AlInO3 (R3c); DFT-LDA; mean electron mass: 0.30 electron masses
ScIn3Al2N6 (Cm); SCAN; mean electron mass: 0.22 electron masses
SrPbTi2O6 (P4/mmm), -2% biaxial strain in the (001) plane; r2SCAN+rVV10 (remark: doubtful); mean electron mass: 0.64 electron masses
Li2NbO6Ta (R-3, #148), under 7.5 GPa; r2SCAN meta-GGA; mean electron mass: 0.67 electron masses
GeO8SiSn2 (Immm, #71), (001) in-plane biaxial strain of +3%; r2SCAN meta-GGA; mean electron mass: 0.19 electron masses
MgO4Zn3 (P3m1, #156), +1.6% (0001) biaxial strain, out-of-plane dimension fixed; r2SCAN meta-GGA; mean electron mass: 0.24 electron masses
GeO7Sc2Si (Cm, #8); DFT (PBEsol); mean electron mass: 2.30 electron masses
GeSi5 (Pmma, #51), -1.6% axial strain in the [010] direction; GFN1-xTB (tight binding); mean electron mass: 0.35 electron masses
S6Sn2Zr (P-3m1, #164); GLLB-SC; mean electron mass: 0.63 electron masses
Ge3SiO8 (C2/m); GLLB-SC; mean electron mass: 0.34 electron masses
OSeTeY2 (R3m, #160); DFT (PBE); mean electron mass: 0.46 electron masses
GaAlSb2 (R3m); AM05 (remark: doubtful: the gap is so narrow that the bands may be inverted); mean electron mass: 0.03 electron masses